DFT results

DFT (r2SCAN) run on CaAgGa [C2/m] finished: stiffness matrix element C44 = 21.5 GPa, stiffness matrix element C55 = 26.6 GPa, stiffness matrix element C66 = 31.3 GPa, stiffness matrix element C15 = -0.3 GPa, stiffness matrix element C25 = 10.9 GPa, stiffness matrix element C35 = 2.7 GPa
r2SCAN+rVV10 run on V5Te8 [C2/m, #12] finished: stiffness matrix element C11 = 74.6 GPa, stiffness matrix element C12 = 33.3 GPa, stiffness matrix element C13 = 39.4 GPa, stiffness matrix element C22 = 108 GPa, stiffness matrix element C23 = 29.8 GPa, stiffness matrix element C33 = 102 GPa
DFT (r2SCAN) run on ScSbO3 [R3m, #160] finished: stiffness matrix element C11 = 187 GPa, stiffness matrix element C12 = 96.1 GPa, stiffness matrix element C13 = 43.7 GPa, stiffness matrix element C33 = 105 GPa, stiffness matrix element C44 = 24.7 GPa, stiffness matrix element C14 = -5.9 GPa
DFT (r2SCAN) run on Ga6Zr2Y [P6/mmm, #191] finished: stiffness matrix element C11 = 226 GPa, stiffness matrix element C12 = 74.9 GPa, stiffness matrix element C13 = 57.7 GPa, stiffness matrix element C33 = 139 GPa, stiffness matrix element C44 = 76.6 GPa
DFT (r2SCAN) run on Sn4PdRhCa2 [Amm2, #38] finished: stiffness matrix element C11 = 97.4 GPa, stiffness matrix element C12 = 77.8 GPa, stiffness matrix element C13 = 38.7 GPa, stiffness matrix element C22 = 131 GPa, stiffness matrix element C23 = 41.6 GPa, stiffness matrix element C33 = 98.1 GPa
r2SCAN+rVV10 run on RuC4O4 [Ibam, #72] (remark: elastically unstable) finished: stiffness matrix element C11 = 25.2 GPa, stiffness matrix element C12 = 6.5 GPa, stiffness matrix element C13 = 1.7 GPa, stiffness matrix element C22 = 25.7 GPa, stiffness matrix element C23 = 1.0 GPa, stiffness matrix element C33 = 73.2 GPa
r2SCAN+rVV10 run on BiCa3As [Pmmn, #59] finished: stiffness matrix element C11 = 83.9 GPa, stiffness matrix element C12 = 20.4 GPa, stiffness matrix element C13 = 38.4 GPa, stiffness matrix element C22 = 72.2 GPa, stiffness matrix element C23 = 18.5 GPa, stiffness matrix element C33 = 65.3 GPa
DFT (r2SCAN) run on Zn2Au3Pd4 [C2/m, #12] finished: stiffness matrix element C11 = 215 GPa, stiffness matrix element C12 = 155 GPa, stiffness matrix element C13 = 122 GPa, stiffness matrix element C22 = 180 GPa, stiffness matrix element C23 = 154 GPa, stiffness matrix element C33 = 193 GPa
DFT (r2SCAN) run on YCuPb [P63mc] finished: stiffness matrix element C11 = 149 GPa, stiffness matrix element C12 = 59.1 GPa, stiffness matrix element C13 = 41.0 GPa, stiffness matrix element C33 = 120 GPa, stiffness matrix element C44 = 60.5 GPa
r2SCAN+rVV10 run on C16H20NiO10 [P-1, #2] finished: stiffness matrix element C45 = -1.9 GPa, stiffness matrix element C46 = -0.8 GPa, stiffness matrix element C56 = -1.8 GPa
DFT (r2SCAN) run on La3Sr2Si7 [P-62m, #189] finished: stiffness matrix element C11 = 119 GPa, stiffness matrix element C12 = 37.7 GPa, stiffness matrix element C13 = 46.3 GPa, stiffness matrix element C33 = 83.4 GPa, stiffness matrix element C44 = 28.2 GPa
DFT (r2SCAN) run on GaTi3N [Cmcm, #63] finished: stiffness matrix element C11 = 319 GPa, stiffness matrix element C12 = 104 GPa, stiffness matrix element C13 = 109 GPa, stiffness matrix element C22 = 245 GPa, stiffness matrix element C23 = 101 GPa, stiffness matrix element C33 = 323 GPa
r2SCAN+rVV10 run on (C6H8N2)(C6Br2F4) [P-1, #2] finished: stiffness matrix element C11 = 14.8 GPa, stiffness matrix element C12 = 12.1 GPa, stiffness matrix element C13 = 13.4 GPa, stiffness matrix element C22 = 23.1 GPa, stiffness matrix element C23 = 12.2 GPa, stiffness matrix element C33 = 24.0 GPa
DFT (r2SCAN) run on PtCu2Y2Ba3O10 [C2/m, #12] finished: stiffness matrix element C44 = 52.5 GPa, stiffness matrix element C55 = 63.0 GPa, stiffness matrix element C66 = 41.0 GPa, stiffness matrix element C15 = -23.4 GPa, stiffness matrix element C25 = 3.2 GPa, stiffness matrix element C35 = -4.4 GPa
DFT (r2SCAN) run on Nb2SrO6 [C2/m, #12] finished: stiffness matrix element C44 = 50.4 GPa, stiffness matrix element C55 = 61.8 GPa, stiffness matrix element C66 = 44.0 GPa, stiffness matrix element C15 = 25.1 GPa, stiffness matrix element C25 = 12.5 GPa, stiffness matrix element C35 = -3.2 GPa
r2SCAN+rVV10 run on GeIrS4 [C2/m, #12] finished: stiffness matrix element C11 = 49.9 GPa, stiffness matrix element C12 = 26.2 GPa, stiffness matrix element C13 = 16.5 GPa, stiffness matrix element C22 = 127 GPa, stiffness matrix element C23 = 63.5 GPa, stiffness matrix element C33 = 187 GPa
DFT (r2SCAN) run on InPd2Ba2 [C2/c, #15] finished: stiffness matrix element C11 = 62.1 GPa, stiffness matrix element C12 = 31.3 GPa, stiffness matrix element C13 = 40.1 GPa, stiffness matrix element C22 = 68.3 GPa, stiffness matrix element C23 = 36.4 GPa, stiffness matrix element C33 = 73.1 GPa
DFT (r2SCAN) run on Ag6ClF7 [R3] finished: stiffness matrix element C15 = -0.5 GPa
DFT (r2SCAN) run on Au4La3Ba [Pm, #6] finished: stiffness matrix element C11 = 79.3 GPa, stiffness matrix element C12 = 53.5 GPa, stiffness matrix element C13 = 49.2 GPa, stiffness matrix element C22 = 86.2 GPa, stiffness matrix element C23 = 47.9 GPa, stiffness matrix element C33 = 74.3 GPa
r2SCAN+rVV10 run on C6H6Au2N4Sn [C2/c, #15] finished: stiffness matrix element C44 = 2.7 GPa, stiffness matrix element C55 = 18.2 GPa, stiffness matrix element C66 = 10.2 GPa, stiffness matrix element C15 = 23.2 GPa, stiffness matrix element C25 = 2.1 GPa, stiffness matrix element C35 = 23.3 GPa
DFT (r2SCAN) run on In5AgY [P4/mmm, #123] finished: stiffness matrix element C11 = 91.1 GPa, stiffness matrix element C12 = 30.2 GPa, stiffness matrix element C13 = 50.7 GPa, stiffness matrix element C33 = 86.6 GPa, stiffness matrix element C44 = 16.0 GPa, stiffness matrix element C66 = 18.3 GPa
DFT (r2SCAN) run on Sc(HPO4)(H2PO4)·H2O [P2_1/c, #14] finished: stiffness matrix element C44 = 28.2 GPa, stiffness matrix element C55 = 24.8 GPa, stiffness matrix element C66 = 15.8 GPa, stiffness matrix element C15 = -4.1 GPa, stiffness matrix element C25 = -8.3 GPa, stiffness matrix element C35 = 3.3 GPa
DFT (r2SCAN) run on RuErSr2O6 [P2_1/c, #14] finished: stiffness matrix element C11 = 243 GPa, stiffness matrix element C12 = 132 GPa, stiffness matrix element C13 = 97.2 GPa, stiffness matrix element C22 = 244 GPa, stiffness matrix element C23 = 81.1 GPa, stiffness matrix element C33 = 291 GPa
r2SCAN+rVV10 run on AlGa2Te3 [C2/m, #12] finished: stiffness matrix element C46 = 7.9 GPa
DFT (r2SCAN) run on BaGa2Al4 [Cmmm] finished: stiffness matrix element C44 = 51.9 GPa, stiffness matrix element C55 = 33.8 GPa, stiffness matrix element C66 = 48.1 GPa
DFT (r2SCAN) run on InAu2Mg2Sr [P-3m1, #164] finished: stiffness matrix element C11 = 105 GPa, stiffness matrix element C12 = 48.3 GPa, stiffness matrix element C13 = 33.7 GPa, stiffness matrix element C33 = 54.3 GPa, stiffness matrix element C44 = 24.3 GPa, stiffness matrix element C14 = 3.5 GPa
DFT (r2SCAN) run on GaZnRu2Sc4 [R-3m, #166] finished: stiffness matrix element C11 = 190 GPa, stiffness matrix element C12 = 89.8 GPa, stiffness matrix element C13 = 79.5 GPa, stiffness matrix element C33 = 199 GPa, stiffness matrix element C44 = 40.7 GPa, stiffness matrix element C14 = -13.3 GPa
DFT (r2SCAN) run on VNbGe4 [C2/m, #12] finished: stiffness matrix element C44 = 156 GPa, stiffness matrix element C55 = 126 GPa, stiffness matrix element C66 = 152 GPa, stiffness matrix element C15 = -14.4 GPa, stiffness matrix element C25 = -16.5 GPa, stiffness matrix element C35 = 39.6 GPa
DFT (r2SCAN) run on Ga6Ni5 [Immm, #71] finished: stiffness matrix element C11 = 254 GPa, stiffness matrix element C12 = 138 GPa, stiffness matrix element C13 = 79.3 GPa, stiffness matrix element C22 = 202 GPa, stiffness matrix element C23 = 138 GPa, stiffness matrix element C33 = 256 GPa
DFT (r2SCAN) run on In5RhPr [P4/mmm, #123] finished: stiffness matrix element C11 = 140 GPa, stiffness matrix element C12 = 38.7 GPa, stiffness matrix element C13 = 46.2 GPa, stiffness matrix element C33 = 136 GPa, stiffness matrix element C44 = 39.7 GPa, stiffness matrix element C66 = 39.9 GPa
DFT (r2SCAN) run on Sr3Li2 [P4_2/mnm, #136] finished: stiffness matrix element C11 = 19.6 GPa, stiffness matrix element C12 = 10.5 GPa, stiffness matrix element C13 = 7.7 GPa, stiffness matrix element C33 = 22.8 GPa, stiffness matrix element C44 = 8.5 GPa, stiffness matrix element C66 = 9.9 GPa
DFT (r2SCAN) run on NiFe4Ta [F-43m, #216] finished: stiffness matrix element C11 = 280 GPa, stiffness matrix element C12 = 141 GPa, stiffness matrix element C44 = 121 GPa